Q: What does DFT (r2SCAN) give for orthorhombic CaSeO4 in #60?
A: The modulus of elasticity in shear is 28 GPa and the Young's modulus E is 78 GPa.

Task: estimate the r²SCAN+rVV10 result for monoclinic PbSn6GeS8 in #8.
Answer: modulus of elasticity in shear 19 GPa and Young's modulus E 47 GPa

Task: estimate the DFT (r2SCAN) result for orthorhombic BeZnP2 in #29.
Answer: modulus of elasticity in shear 45 GPa and Young's modulus E 109 GPa

Q: What does DFT (PBEsol) give for orthorhombic BaCuTiTe3 in #63?
A: The modulus of elasticity in shear is 23 GPa and the Young's modulus E is 60 GPa.

Task: estimate the DFT (r2SCAN) result for orthorhombic Fe2Rh in #65.
Answer: modulus of elasticity in shear 107 GPa and Young's modulus E 274 GPa

Task: estimate the DFT (r2SCAN) result for Lu2Fe4GeSiC2 in Cm.
Answer: modulus of elasticity in shear 64 GPa and Young's modulus E 165 GPa

Task: estimate the DFT (r2SCAN) result for cubic Mn3RhB in #221.
Answer: modulus of elasticity in shear 50 GPa and Young's modulus E 130 GPa

Task: estimate the DFT (r2SCAN) result for MgBePN3 in Cc.
Answer: modulus of elasticity in shear 130 GPa and Young's modulus E 319 GPa